According to PBEsol + transition-state theory with r2SCAN vibrations, the Ti adatom on Si/Ti-terminated C54 TiSi2(100) (no reconstruction, a < b < c axis convention) (remark: the same calculation in r2SCAN missed its lab check on pure metals' adatoms; a lower path may exist; may depend on the cell's size; may not be converged with the cell's size; uses lower magnetic states in which it wasn't relaxed; this ideal face wouldn't be stable in equilibrium; the path runs obliquely to this direction) has a log10 D_defect (cm²/s) at 300 °C, ∥ [0-11] of -17.9, a common logarithm of the surface mass-transport product δD (cm³/s) for diffusion along [0-11] in stoichiometric material at 100 °C of -39.0, a common logarithm of the surface mass-transport product δD (cm³/s) for diffusion along [0-11] in stoichiometric material at 300 °C of -28.8 and a common logarithm of the surface mass-transport product δD (cm³/s) for diffusion along [0-11] in stoichiometric material at 400 °C of -26.0. According to harmonic transition-state theory on rev-vdW-DF2, the reaction Al(C2H5)3* → Al(C2H5)2* + C2H5* on Al/Ni-terminated NiAl(110) precovered with 1.2 iPr-amd per nm² (1.64 nm² cell, iPr-amd: N,N'-diisopropylacetamidinate) (remark: this method missed its lab check on clean surfaces' barriers; an earlier saddle may be higher; may be too fast, as any rise to the separated fragments isn't counted) has a base-10 logarithm of the reaction probability per incident gas molecule at 300 °C, if not blocked by the layer of -4.6. At the r2SCAN level, a Ga atom (bonded to 6 O; 3.80 Å from the defect) at an O vacancy with one H 2.4 Å away (charge -1; as H on metal; the missing O was bonded to 1 In, 1 Ga and 2 Zn; the metals nearest to the vacant site are Zn at 1.5 Å, Zn at 1.6 Å, In at 2.0 Å, Ga at 3.0 Å and Ga at 3.6 Å) in amorphous InGaZnO_x (In/Ga/Zn molar ratio 1/1/2) (remark: such values missed their lab check; a learned potential made the glass; it may ionize in a larger cell; metals trap two of the electrons, and in HSE06 such forms are almost never as stable as charge +1; includes a lasting rearrangement of the glass) shows a C_Q(⁷¹Ga) of 14.6 MHz and an asymmetry parameter η of the electric field gradient tensor of 0.42. At the PBE0-D3(BJ) on r2SCAN+rVV10 geometries level, the reaction Ge-S + H2 → Ge-H + H-S of one molecule with one Ge-S bond in GeS2 with an amorphous structure (for one representative 2.26 Å Ge–S bond, attacked Ge coordinated by 4 S, leaving S by 2 Ge, Ge–S–Ge angle 83°) (remark: barely checked against measurements; a learned potential made the glass; probably about 0.2 eV too low, to judge by coupled cluster on molecules) shows a TS energy (relative to the isolated molecule and bare glass) of 2.06 eV and a barrier height from the molecule's lowest-energy configuration adjacent to the bond of 2.14 eV. According to rev-vdW-DF2//r2SCAN+rVV10, the reaction Sc(PEt3)* + PEt3(g) → Sc(PEt3)2* at a top Sc atom (originally bonded to 5 F) on ScF3(100) at its fivefold site (1.62 nm² surface cell) (remark: not checked against measurements; a state may be metastable; includes a rearrangement of the surface) has a reaction energy for uptake of the ligand of 0.73 eV. At the RPBE on r2SCAN geometries level, B on Cu's site in amorphous Cu50Zr50 (mean over sites) (remark: not checked against measurements; a learned potential made the glass) shows a substitutional formation energy referenced to bulk B and bulk Cu of -0.15 eV. According to r2SCAN molecular dynamics, a lattice P atom given an initial recoil energy in cubic InP in F-43m (one simulation of a primary knock-on atom with 4 bonds to indium, 0 K cell of 144 atoms, launched with 9.09 eV roughly 3° off [111] and 68° from head-on toward a bonded neighbor, launch line passing 2.2 Å from the indium atom 4.4 Å ahead) has an excess potential energy over the defect-free crystal at t = 39.33 fs of 6.17 eV, an excess potential energy over the defect-free crystal at t = 62.14 fs of 8.26 eV, an excess potential energy over the defect-free crystal at t = 88.23 fs of 8.02 eV, an excess potential energy over the defect-free crystal at t = 129.97 fs of 7.90 eV, an excess potential energy over the defect-free crystal at t = 192.58 fs of 7.34 eV and an excess potential energy over the defect-free crystal at t = 291.71 fs of 7.63 eV. At the r2SCAN with semicore states level, an O atom (bonded to 2 In and 2 Ga at 1.88 to 2.36 Å) in amorphous indium-gallium oxide (1:2 In:Ga) (pristine structure from quench run 6) (remark: such values missed their lab check; a learned potential made the glass) shows a ¹⁷O quadrupole coupling C_Q (eQV_zz/h) of -2.51 MHz. At the RPBE on rescaled PBEsol geometries level, the solute Co on the (111) surface of Rh in Fm-3m (unreconstructed, with the B step (close-packed, with a triangular microfacet), on the vicinal (332) surface with terraces 12.3 Å wide, one Co per 8.0 Å of step, with Co in place of a step-edge Rh atom) shows a μ(Co) of 2.0 μ_B. According to PBEsol ΔSCF on HSE06 geometries, a Si atom (bonded to 4 O at 1.60 to 1.63 Å; 5.5 Å into the amorphous SiO2 from the interface) in a stack of amorphous SiO2/rutile SnO2(101) interface (remark: atoms' shifts narrowly missed their lab check; one small model of the interface; the frozen core made Si's shifts 12% too large in test molecules) has a ΔEB(Si 2p) referenced to the average line position inside the a-SiO2 layer of 0.10 eV, an initial-state shift ΔEB of the Si 2p level relative to its mean in the interior of the amorphous SiO2 of 0.12 eV and a final-state screening component of the Si 2p XPS shift from the mean line in the bulk-like region of the amorphous SiO2 of -0.02 eV. At the HISS level, self-trapped holes (a peroxide at charge +2) in amorphous InGaZnO4 (cooled at 270 K/ps) (within a few Å of an O site at the valence band maximum, originally coordinated to three Zn (1.94, 1.99, 2.00 Å) and one In (2.22 Å)) (remark: a learned potential made the glass; not checked against measurements, and a related check on crystals missed; one site in one model) shows an E_CBM - E(+2/0) of 1.63 eV and an E(+2/0) - E_VBM of 1.88 eV. At the rev-vdW-DF2 with HSE06 band edges level, nickel at the cadmium position (NiCd) in cubic Mg3CdTe4 in P-43m (ordered compound, μi set to the pure elements) (remark: not checked against measurements) shows a defect formation energy E^f for a mid-gap Fermi level of 1.79 eV and a stable charge state q at midgap EF of 0.00 e. According to HSE06, F on O's site next to interstitial H in α-quartz SiO2 in P3221 (net spin 1 μB at charge +1 and 0 μB at charge 0) (remark: one charge is never the lowest (negative U); one vibration describes it poorly; from an extrapolated curve; such barriers missed their lab check, and real ones can be far lower) has a classical h⁺ capture barrier (CCD curve crossing, q_initial = 0) of 0.13 eV. According to HSE06, an aluminum–niobium defect pair (AlHf–NbHf) in m-HfO2 (charge +1, spin 1/2, about C1 symmetry, nucleus: O with 3 Hf at 2.03 to 2.16 Å, 2.94 Å from the atom with the most spin) (remark: a lower, rearranged state exists) has a ¹⁷O A-tensor eigenvalue of smallest magnitude of 0.36 MHz, an intermediate-magnitude principal value of the ¹⁷O hyperfine tensor of 0.60 MHz, an oxygen-17 hyperfine interaction tensor eigenvalue farthest from zero of -11.2 MHz and a core-polarization contribution to the ¹⁷O isotropic hyperfine coupling constant of 3.11 MHz. According to r2SCAN+rVV10, the reaction OH* + H* → O* + H2(g) (elimination from an adsorbed fragment; the group's H leaves with the other site's H) at two neighbouring top atoms (In-OH and In-H) on otherwise H-covered InN(0001) (H on three top atoms in four, 1.30 nm² cell) (remark: not checked against measurements; the surface rearranged as it relaxed) has an energy change of reaction, final state = separated products of 1.07 eV, a reaction energy with products still adsorbed of 0.93 eV and an E_des of the gaseous product of 0.13 eV. At the HSE06 level, substitutional tungsten (W_Zn) with additional hydrogen near the a-Al2O3/a-InGaZn4O7 heterointerface (within non-crystalline Al2O3, 0.0 Å from interface no. 1) (remark: one site in one model; the passivant doesn't stay bonded at the defect; its depth differs with its charge; not checked against measurements) shows a hydrogen binding energy with respect to interstitial H 6.9 Å into amorphous InGaZn4O7 (positive = bound), Fermi level at the valence-band maximum of amorphous InGaZn4O7 of -0.89 eV, a binding energy (positive if bound) relative to interstitial H 6.9 Å into the amorphous InGaZn4O7, Fermi level at mid-gap of amorphous InGaZn4O7 of -0.89 eV and a H dissociation energy to interstitial H 6.9 Å into a-InGaZn4O7, EF at the CBM of a-InGaZn4O7 of -0.53 eV.